According to BEEF-vdW, Mo2RhCo (No. 123) (remark: doubtful: it includes the strain energy of another functional's geometry) has a formation energy of 0.0 eV per atom.
At the SevenNet-0 (machine-learned potential) level, Ni2C (No. 194) shows a formation energy of 0.4 eV per atom.
At the GGA-PBEsol level, Ir3Rh3Sn2 (R-3m) (2 + 2 superlattice) shows a volume of 15 Å³ per atom.
According to mBEEF, BaAg2Al (No. 63) (remark: doubtful: it includes the strain energy of another functional's geometry) has a formation energy of -0.3 eV per atom.
According to vdW-DF3-opt2, LaCuHgAu (No. 12) (superlattice with 2/2 periodicity) (remark: doubtful: it includes the strain energy of another functional's geometry) has a formation energy of -0.4 eV per atom.
According to HSE, Mn2Cu5Ni5 (No. 26) (superlattice with 2/2 periodicity) has a calculated band gap of 0.0 eV.
According to WC, Ba2Cu2BiAs (No. 187) (superlattice with 1/1 periodicity) has a density of states within about 0.4 eV of the Fermi level of 0.283 states/eV per atom.
According to EV93, MnCu4ZnInGa (No. 123) (superlattice with 1/1 periodicity) has a magnetic moment of 0.4 μB per atom.
According to GGA-PBEsol, HfZrTi2Ge2 (No. 99) (superlattice with 1/1 periodicity) has a formation energy of -0.8 eV per atom.
At the DFT-LDA level, MoWIrPt5 (No. 38) (superlattice with 1/1 periodicity) (remark: doubtful: it includes the strain energy of another functional's geometry) shows a formation energy of -0.2 eV per atom.
According to LAK, TiPtCuAu (I-4m2) has a magnetic moment of 0.2 μB per atom.
At the vdW-DF2 level, FrCsPtH2 (No. 123) (superlattice with 2/2 periodicity) shows a volume of 30 Å³ per atom.
According to GGA-PBEsol, CeSeBr (P4/nmm) has a magnetic moment of 0.3 μB per atom.
According to HSE, ordered MgSe0.5S0.5 (No. 26) (superlattice with 1/1 periodicity) has an electron effective mass of 0.24 electron masses.
At the r²SCAN level, CaCoAuSi2 (No. 119) shows a magnetic moment of 0.3 μB per atom.
At the r²SCAN level, Y2RuZnC (No. 123) shows a density of states within about 0.4 eV of the Fermi level of 0.335 states/eV per atom.
At the rSCAN level, Sc2Ru (No. 123) shows a density of states within about 0.4 eV of the Fermi level of 0.859 states/eV per atom.
According to DFT-LDA, KBiSTe (P21/m) (remark: doubtful: it includes the strain energy of another functional's geometry) has a formation energy of -0.7 eV per atom.
At the r²SCAN level, Hf2SiGeO8 (No. 13) (superlattice with 2/2 periodicity) shows a volume of 11 Å³ per atom.
According to mBEEF, Ta2VMn (P4/mmm) (remark: doubtful: it includes the strain energy of another functional's geometry) has a formation energy of -0.1 eV per atom.
At the r²SCAN level, Sr2Pd2Ga (No. 43) shows a volume of 24 Å³ per atom.
According to rSCAN, PdCd4Au2 (No. 115) (remark: doubtful: it includes the strain energy of another functional's geometry) has a formation energy of -0.2 eV per atom.
According to PBEsol+DMFT, TiTaRe4 (No. 216) has a largest lasting moment of a d shell in the paramagnet of 0.205 μB, a largest instantaneous moment of a d shell of 1.606 μB and a mass enhancement of the quasiparticles of 1.058.
At the SevenNet-l3i5 (machine-learned potential) level, ErPS4 (No. 141) shows a formation energy of -0.9 eV per atom.